DFT results

formula & functional & remark & result \\
\hline
melt-quenched amorphous HfSiZrON (17.3 at.% Hf, 11.4 at.% Si, 8.1 at.% Zr, 42.3 at.% O and 20.9 at.% N) & r2SCAN+rVV10 & a learned potential made the glass; this method failed its lab check; its conductivities tend to be low & vibrational thermal conductivity at 600 K in the Allen–Feldman model 0.892 W m⁻¹ K⁻¹ \\
melt-quenched amorphous Si$_{0.355}$C$_{0.645}$:H (38 at.% H, 1.772 g/cm3) & r2SCAN+rVV10 & a learned potential made the glass; this method failed its lab check; its conductivities tend to be low & vibrational thermal conductivity at 100 K in the Allen–Feldman model 0.264 W m⁻¹ K⁻¹; vibrational thermal conductivity at 150 K in the Allen–Feldman model 0.388 W m⁻¹ K⁻¹; vibrational thermal conductivity at 200 K in the Allen–Feldman model 0.477 W m⁻¹ K⁻¹; vibrational thermal conductivity at 250 K in the Allen–Feldman model 0.542 W m⁻¹ K⁻¹; vibrational thermal conductivity at 400 K in the Allen–Feldman model 0.652 W m⁻¹ K⁻¹; vibrational thermal conductivity at 500 K in the Allen–Feldman model 0.688 W m⁻¹ K⁻¹ \\
melt-quenched amorphous tantalum aluminum zirconium oxide (Al/(Ta+Al+Zr) = 0.16, Zr/(Ta+Al+Zr) = 0.16) & r2SCAN+rVV10 & a learned potential made the glass; this method failed its lab check; its conductivities tend to be low & vibrational thermal conductivity at 100 K in the Allen–Feldman model 0.377 W m⁻¹ K⁻¹; vibrational thermal conductivity at 150 K in the Allen–Feldman model 0.519 W m⁻¹ K⁻¹; vibrational thermal conductivity at 200 K in the Allen–Feldman model 0.623 W m⁻¹ K⁻¹; vibrational thermal conductivity at 250 K in the Allen–Feldman model 0.700 W m⁻¹ K⁻¹; vibrational thermal conductivity at 400 K in the Allen–Feldman model 0.833 W m⁻¹ K⁻¹; vibrational thermal conductivity at 500 K in the Allen–Feldman model 0.877 W m⁻¹ K⁻¹ \\
melt-quenched amorphous Pb$_{18.3}$O$_{57.5}$Bi$_{12.2}$Al$_{6.1}$Si$_{5.9}$ & r2SCAN+rVV10 & a learned potential made the glass; this method failed its lab check; its conductivities tend to be low & vibrational thermal conductivity at 100 K in the Allen–Feldman model 0.234 W m⁻¹ K⁻¹; vibrational thermal conductivity at 150 K in the Allen–Feldman model 0.298 W m⁻¹ K⁻¹; vibrational thermal conductivity at 200 K in the Allen–Feldman model 0.341 W m⁻¹ K⁻¹; vibrational thermal conductivity at 250 K in the Allen–Feldman model 0.371 W m⁻¹ K⁻¹; vibrational thermal conductivity at 400 K in the Allen–Feldman model 0.417 W m⁻¹ K⁻¹; vibrational thermal conductivity at 500 K in the Allen–Feldman model 0.430 W m⁻¹ K⁻¹ \\
melt-quenched amorphous Si-Ti-Ge-O (cation ratio Si:Ti:Ge = 42:32:26) & r2SCAN+rVV10 & a learned potential made the glass; this method failed its lab check; its conductivities tend to be low & vibrational thermal conductivity at 100 K in the Allen–Feldman model 0.432 W m⁻¹ K⁻¹; vibrational thermal conductivity at 150 K in the Allen–Feldman model 0.578 W m⁻¹ K⁻¹; vibrational thermal conductivity at 200 K in the Allen–Feldman model 0.674 W m⁻¹ K⁻¹; vibrational thermal conductivity at 250 K in the Allen–Feldman model 0.743 W m⁻¹ K⁻¹; vibrational thermal conductivity at 400 K in the Allen–Feldman model 0.865 W m⁻¹ K⁻¹; vibrational thermal conductivity at 500 K in the Allen–Feldman model 0.909 W m⁻¹ K⁻¹ \\
amorphous Hf63Ti27Ta10 oxide & r2SCAN+rVV10 & a learned potential made the glass; this method failed its lab check; its conductivities tend to be low & vibrational thermal conductivity at 100 K in the Allen–Feldman model 0.392 W m⁻¹ K⁻¹; vibrational thermal conductivity at 150 K in the Allen–Feldman model 0.557 W m⁻¹ K⁻¹; vibrational thermal conductivity at 200 K in the Allen–Feldman model 0.685 W m⁻¹ K⁻¹; vibrational thermal conductivity at 250 K in the Allen–Feldman model 0.781 W m⁻¹ K⁻¹; vibrational thermal conductivity at 400 K in the Allen–Feldman model 0.939 W m⁻¹ K⁻¹; vibrational thermal conductivity at 500 K in the Allen–Feldman model 0.989 W m⁻¹ K⁻¹ \\
amorphous Ge25Ga8Te67 & r2SCAN+rVV10 & a learned potential made the glass; this method failed its lab check; its conductivities tend to be low & vibrational thermal conductivity at 100 K in the Allen–Feldman model 0.127 W m⁻¹ K⁻¹; vibrational thermal conductivity at 150 K in the Allen–Feldman model 0.131 W m⁻¹ K⁻¹; vibrational thermal conductivity at 200 K in the Allen–Feldman model 0.133 W m⁻¹ K⁻¹; vibrational thermal conductivity at 250 K in the Allen–Feldman model 0.134 W m⁻¹ K⁻¹; vibrational thermal conductivity at 400 K in the Allen–Feldman model 0.135 W m⁻¹ K⁻¹; vibrational thermal conductivity at 500 K in the Allen–Feldman model 0.135 W m⁻¹ K⁻¹ \\
amorphous Ge30Se48Te22 & r2SCAN+rVV10 & a learned potential made the glass; this method failed its lab check; its conductivities tend to be low & vibrational thermal conductivity at 600 K in the Allen–Feldman model 0.133 W m⁻¹ K⁻¹ \\
amorphous Sb36Ge10Te54 & r2SCAN+rVV10 & a learned potential made the glass; this method failed its lab check; its conductivities tend to be low & vibrational thermal conductivity at 100 K in the Allen–Feldman model 0.143 W m⁻¹ K⁻¹; vibrational thermal conductivity at 150 K in the Allen–Feldman model 0.149 W m⁻¹ K⁻¹; vibrational thermal conductivity at 200 K in the Allen–Feldman model 0.151 W m⁻¹ K⁻¹; vibrational thermal conductivity at 250 K in the Allen–Feldman model 0.152 W m⁻¹ K⁻¹; vibrational thermal conductivity at 400 K in the Allen–Feldman model 0.153 W m⁻¹ K⁻¹; vibrational thermal conductivity at 500 K in the Allen–Feldman model 0.153 W m⁻¹ K⁻¹ \\
amorphous Hf47Ti29Lu24 oxide & r2SCAN+rVV10 & a learned potential made the glass; this method failed its lab check; its conductivities tend to be low & vibrational thermal conductivity at 100 K in the Allen–Feldman model 0.398 W m⁻¹ K⁻¹; vibrational thermal conductivity at 150 K in the Allen–Feldman model 0.556 W m⁻¹ K⁻¹; vibrational thermal conductivity at 200 K in the Allen–Feldman model 0.678 W m⁻¹ K⁻¹; vibrational thermal conductivity at 250 K in the Allen–Feldman model 0.767 W m⁻¹ K⁻¹; vibrational thermal conductivity at 400 K in the Allen–Feldman model 0.914 W m⁻¹ K⁻¹; vibrational thermal conductivity at 500 K in the Allen–Feldman model 0.960 W m⁻¹ K⁻¹ \\
melt-quenched amorphous hafnium aluminum oxide (Al/(Hf+Al) = 0.4) & r2SCAN+rVV10 & a learned potential made the glass; this method failed its lab check; its conductivities tend to be low & vibrational thermal conductivity at 100 K in the Allen–Feldman model 0.383 W m⁻¹ K⁻¹; vibrational thermal conductivity at 150 K in the Allen–Feldman model 0.562 W m⁻¹ K⁻¹; vibrational thermal conductivity at 200 K in the Allen–Feldman model 0.705 W m⁻¹ K⁻¹; vibrational thermal conductivity at 250 K in the Allen–Feldman model 0.814 W m⁻¹ K⁻¹; vibrational thermal conductivity at 400 K in the Allen–Feldman model 0.996 W m⁻¹ K⁻¹; vibrational thermal conductivity at 500 K in the Allen–Feldman model 1.05 W m⁻¹ K⁻¹ \\
melt-quenched amorphous GeTe$_3$ & r2SCAN+rVV10 & a learned potential made the glass; this method failed its lab check; its conductivities tend to be low & vibrational thermal conductivity at 100 K in the Allen–Feldman model 0.121 W m⁻¹ K⁻¹; vibrational thermal conductivity at 150 K in the Allen–Feldman model 0.125 W m⁻¹ K⁻¹; vibrational thermal conductivity at 200 K in the Allen–Feldman model 0.126 W m⁻¹ K⁻¹; vibrational thermal conductivity at 250 K in the Allen–Feldman model 0.127 W m⁻¹ K⁻¹; vibrational thermal conductivity at 400 K in the Allen–Feldman model 0.128 W m⁻¹ K⁻¹; vibrational thermal conductivity at 500 K in the Allen–Feldman model 0.128 W m⁻¹ K⁻¹ \\
melt-quenched amorphous hafnium lanthanum oxide (Hf$_{0.79}$La$_{0.21}$O$_{1.895}$) & r2SCAN+rVV10 & a learned potential made the glass; this method failed its lab check; its conductivities tend to be low & vibrational thermal conductivity at 100 K in the Allen–Feldman model 0.411 W m⁻¹ K⁻¹; vibrational thermal conductivity at 150 K in the Allen–Feldman model 0.557 W m⁻¹ K⁻¹; vibrational thermal conductivity at 200 K in the Allen–Feldman model 0.666 W m⁻¹ K⁻¹; vibrational thermal conductivity at 250 K in the Allen–Feldman model 0.744 W m⁻¹ K⁻¹; vibrational thermal conductivity at 400 K in the Allen–Feldman model 0.866 W m⁻¹ K⁻¹; vibrational thermal conductivity at 500 K in the Allen–Feldman model 0.903 W m⁻¹ K⁻¹ \\
amorphous Y66Zr18Si9Hf7 oxide & r2SCAN+rVV10 & a learned potential made the glass; this method failed its lab check; its conductivities tend to be low & vibrational thermal conductivity at 100 K in the Allen–Feldman model 0.455 W m⁻¹ K⁻¹; vibrational thermal conductivity at 150 K in the Allen–Feldman model 0.624 W m⁻¹ K⁻¹; vibrational thermal conductivity at 200 K in the Allen–Feldman model 0.737 W m⁻¹ K⁻¹; vibrational thermal conductivity at 250 K in the Allen–Feldman model 0.813 W m⁻¹ K⁻¹; vibrational thermal conductivity at 400 K in the Allen–Feldman model 0.927 W m⁻¹ K⁻¹; vibrational thermal conductivity at 500 K in the Allen–Feldman model 0.960 W m⁻¹ K⁻¹ \\
melt-quenched amorphous indium tin tungsten oxide (Sn/(In+Sn+W) = 0.18, W/(In+Sn+W) = 0.12) & r2SCAN+rVV10 & a learned potential made the glass; this method failed its lab check; its conductivities tend to be low & vibrational thermal conductivity at 600 K in the Allen–Feldman model 0.863 W m⁻¹ K⁻¹ \\
melt-quenched amorphous niobium tantalum hafnium oxide (Ta/(Nb+Ta+Hf) = 0.33, Hf/(Nb+Ta+Hf) = 0.22) & r2SCAN+rVV10 & a learned potential made the glass; this method failed its lab check; its conductivities tend to be low & vibrational thermal conductivity at 100 K in the Allen–Feldman model 0.341 W m⁻¹ K⁻¹; vibrational thermal conductivity at 150 K in the Allen–Feldman model 0.458 W m⁻¹ K⁻¹; vibrational thermal conductivity at 200 K in the Allen–Feldman model 0.544 W m⁻¹ K⁻¹; vibrational thermal conductivity at 250 K in the Allen–Feldman model 0.608 W m⁻¹ K⁻¹; vibrational thermal conductivity at 400 K in the Allen–Feldman model 0.719 W m⁻¹ K⁻¹; vibrational thermal conductivity at 500 K in the Allen–Feldman model 0.756 W m⁻¹ K⁻¹ \\
melt-quenched amorphous lanthanum hafnium oxide (La$_{0.92}$Hf$_{0.08}$O$_{1.54}$) & r2SCAN+rVV10 & a learned potential made the glass; this method failed its lab check; its conductivities tend to be low & vibrational thermal conductivity at 100 K in the Allen–Feldman model 0.448 W m⁻¹ K⁻¹; vibrational thermal conductivity at 150 K in the Allen–Feldman model 0.576 W m⁻¹ K⁻¹; vibrational thermal conductivity at 200 K in the Allen–Feldman model 0.655 W m⁻¹ K⁻¹; vibrational thermal conductivity at 250 K in the Allen–Feldman model 0.705 W m⁻¹ K⁻¹; vibrational thermal conductivity at 400 K in the Allen–Feldman model 0.773 W m⁻¹ K⁻¹; vibrational thermal conductivity at 500 K in the Allen–Feldman model 0.792 W m⁻¹ K⁻¹ \\
melt-quenched amorphous Se-Te-Sb-Ge (12 at.% Te, 11 at.% Sb and 10 at.% Ge, balance Se) & r2SCAN+rVV10 & a learned potential made the glass; this method failed its lab check; its conductivities tend to be low & vibrational thermal conductivity at 100 K in the Allen–Feldman model 0.128 W m⁻¹ K⁻¹; vibrational thermal conductivity at 150 K in the Allen–Feldman model 0.134 W m⁻¹ K⁻¹; vibrational thermal conductivity at 200 K in the Allen–Feldman model 0.137 W m⁻¹ K⁻¹; vibrational thermal conductivity at 250 K in the Allen–Feldman model 0.138 W m⁻¹ K⁻¹; vibrational thermal conductivity at 400 K in the Allen–Feldman model 0.139 W m⁻¹ K⁻¹; vibrational thermal conductivity at 500 K in the Allen–Feldman model 0.139 W m⁻¹ K⁻¹ \\
melt-quenched amorphous niobium zirconium tellurium oxide (Te/(Nb+Zr+Te) = 0.24, Zr/(Nb+Zr+Te) = 0.18) & r2SCAN+rVV10 & a learned potential made the glass; this method failed its lab check; its conductivities tend to be low & vibrational thermal conductivity at 600 K in the Allen–Feldman model 0.862 W m⁻¹ K⁻¹ \\
melt-quenched amorphous hafnium zirconium magnesium oxide (Zr/(Hf+Zr+Mg) = 0.24, Mg/(Hf+Zr+Mg) = 0.12) & r2SCAN+rVV10 & a learned potential made the glass; this method failed its lab check; its conductivities tend to be low & vibrational thermal conductivity at 600 K in the Allen–Feldman model 1.03 W m⁻¹ K⁻¹ \\
melt-quenched amorphous S-Ge-As-In (23 at.% Ge, 20 at.% As and 6 at.% In, balance S) & r2SCAN+rVV10 & a learned potential made the glass; this method failed its lab check; its conductivities tend to be low & vibrational thermal conductivity at 100 K in the Allen–Feldman model 0.167 W m⁻¹ K⁻¹; vibrational thermal conductivity at 150 K in the Allen–Feldman model 0.184 W m⁻¹ K⁻¹; vibrational thermal conductivity at 200 K in the Allen–Feldman model 0.193 W m⁻¹ K⁻¹; vibrational thermal conductivity at 250 K in the Allen–Feldman model 0.199 W m⁻¹ K⁻¹; vibrational thermal conductivity at 400 K in the Allen–Feldman model 0.205 W m⁻¹ K⁻¹; vibrational thermal conductivity at 500 K in the Allen–Feldman model 0.207 W m⁻¹ K⁻¹ \\
amorphous Ge25Sb14Se55Te6 & r2SCAN+rVV10 & a learned potential made the glass; this method failed its lab check; its conductivities tend to be low & vibrational thermal conductivity at 100 K in the Allen–Feldman model 0.141 W m⁻¹ K⁻¹; vibrational thermal conductivity at 150 K in the Allen–Feldman model 0.150 W m⁻¹ K⁻¹; vibrational thermal conductivity at 200 K in the Allen–Feldman model 0.153 W m⁻¹ K⁻¹; vibrational thermal conductivity at 250 K in the Allen–Feldman model 0.155 W m⁻¹ K⁻¹; vibrational thermal conductivity at 400 K in the Allen–Feldman model 0.157 W m⁻¹ K⁻¹; vibrational thermal conductivity at 500 K in the Allen–Feldman model 0.157 W m⁻¹ K⁻¹ \\
melt-quenched amorphous ZrYON (32.1 at.% Zr, 4.4 at.% Y, 48.9 at.% O and 14.6 at.% N) & r2SCAN+rVV10 & a learned potential made the glass; this method failed its lab check; its conductivities tend to be low & vibrational thermal conductivity at 600 K in the Allen–Feldman model 1.16 W m⁻¹ K⁻¹ \\
melt-quenched amorphous Ge-Te-Se (41 at.% Te and 13 at.% Se, balance Ge) & r2SCAN+rVV10 & a learned potential made the glass; this method failed its lab check; its conductivities tend to be low & vibrational thermal conductivity at 100 K in the Allen–Feldman model 0.150 W m⁻¹ K⁻¹; vibrational thermal conductivity at 150 K in the Allen–Feldman model 0.157 W m⁻¹ K⁻¹; vibrational thermal conductivity at 200 K in the Allen–Feldman model 0.160 W m⁻¹ K⁻¹; vibrational thermal conductivity at 250 K in the Allen–Feldman model 0.161 W m⁻¹ K⁻¹; vibrational thermal conductivity at 400 K in the Allen–Feldman model 0.163 W m⁻¹ K⁻¹; vibrational thermal conductivity at 500 K in the Allen–Feldman model 0.163 W m⁻¹ K⁻¹ \\
melt-quenched amorphous SiSrON (32.1 at.% Si, 7.5 at.% Sr, 37.4 at.% O and 22.9 at.% N) & r2SCAN+rVV10 & a learned potential made the glass; this method failed its lab check; its conductivities tend to be low & vibrational thermal conductivity at 100 K in the Allen–Feldman model 0.382 W m⁻¹ K⁻¹; vibrational thermal conductivity at 150 K in the Allen–Feldman model 0.556 W m⁻¹ K⁻¹; vibrational thermal conductivity at 200 K in the Allen–Feldman model 0.683 W m⁻¹ K⁻¹; vibrational thermal conductivity at 250 K in the Allen–Feldman model 0.777 W m⁻¹ K⁻¹; vibrational thermal conductivity at 400 K in the Allen–Feldman model 0.947 W m⁻¹ K⁻¹; vibrational thermal conductivity at 500 K in the Allen–Feldman model 1.01 W m⁻¹ K⁻¹ \\
melt-quenched amorphous B$_{0.742}$N$_{0.258}$:H (38 at.% H, 1.966 g/cm3) & r2SCAN+rVV10 & a learned potential made the glass; this method failed its lab check; its conductivities tend to be low & vibrational thermal conductivity at 600 K in the Allen–Feldman model 1.46 W m⁻¹ K⁻¹ \\
melt-quenched amorphous Te-Ge-As (36 at.% Ge and 18 at.% As, balance Te) & r2SCAN+rVV10 & a learned potential made the glass; this method failed its lab check; its conductivities tend to be low & vibrational thermal conductivity at 600 K in the Allen–Feldman model 0.153 W m⁻¹ K⁻¹ \\
melt-quenched amorphous aluminum tantalum hafnium oxide (Ta/(Al+Ta+Hf) = 0.39, Hf/(Al+Ta+Hf) = 0.17) & r2SCAN+rVV10 & a learned potential made the glass; this method failed its lab check; its conductivities tend to be low & vibrational thermal conductivity at 100 K in the Allen–Feldman model 0.351 W m⁻¹ K⁻¹; vibrational thermal conductivity at 150 K in the Allen–Feldman model 0.503 W m⁻¹ K⁻¹; vibrational thermal conductivity at 200 K in the Allen–Feldman model 0.621 W m⁻¹ K⁻¹; vibrational thermal conductivity at 250 K in the Allen–Feldman model 0.712 W m⁻¹ K⁻¹; vibrational thermal conductivity at 400 K in the Allen–Feldman model 0.869 W m⁻¹ K⁻¹; vibrational thermal conductivity at 500 K in the Allen–Feldman model 0.922 W m⁻¹ K⁻¹ \\
melt-quenched amorphous ZrLaON (32.3 at.% Zr, 2.8 at.% La, 57.1 at.% O and 7.8 at.% N) & r2SCAN+rVV10 & a learned potential made the glass; this method failed its lab check; its conductivities tend to be low & vibrational thermal conductivity at 100 K in the Allen–Feldman model 0.483 W m⁻¹ K⁻¹; vibrational thermal conductivity at 150 K in the Allen–Feldman model 0.687 W m⁻¹ K⁻¹; vibrational thermal conductivity at 200 K in the Allen–Feldman model 0.831 W m⁻¹ K⁻¹; vibrational thermal conductivity at 250 K in the Allen–Feldman model 0.930 W m⁻¹ K⁻¹; vibrational thermal conductivity at 400 K in the Allen–Feldman model 1.08 W m⁻¹ K⁻¹; vibrational thermal conductivity at 500 K in the Allen–Feldman model 1.13 W m⁻¹ K⁻¹ \\
melt-quenched amorphous IGZO (Zn:Ga:In = 41:32:27) & r2SCAN+rVV10 & a learned potential made the glass; this method failed its lab check; its conductivities tend to be low & vibrational thermal conductivity at 100 K in the Allen–Feldman model 0.459 W m⁻¹ K⁻¹; vibrational thermal conductivity at 150 K in the Allen–Feldman model 0.589 W m⁻¹ K⁻¹; vibrational thermal conductivity at 200 K in the Allen–Feldman model 0.675 W m⁻¹ K⁻¹; vibrational thermal conductivity at 250 K in the Allen–Feldman model 0.732 W m⁻¹ K⁻¹; vibrational thermal conductivity at 400 K in the Allen–Feldman model 0.819 W m⁻¹ K⁻¹; vibrational thermal conductivity at 500 K in the Allen–Feldman model 0.845 W m⁻¹ K⁻¹ \\
melt-quenched amorphous tin indium zirconium germanium oxide (In/(Sn+In+Zr+Ge) = 0.35, Zr/(Sn+In+Zr+Ge) = 0.14, Ge/(Sn+In+Zr+Ge) = 0.06) & r2SCAN+rVV10 & a learned potential made the glass; this method failed its lab check; its conductivities tend to be low & vibrational thermal conductivity at 600 K in the Allen–Feldman model 0.948 W m⁻¹ K⁻¹ \\
melt-quenched amorphous B$_{0.708}$N$_{0.292}$:H (28 at.% H, 2.017 g/cm3) & r2SCAN+rVV10 & a learned potential made the glass; this method failed its lab check; its conductivities tend to be low & vibrational thermal conductivity at 600 K in the Allen–Feldman model 1.56 W m⁻¹ K⁻¹ \\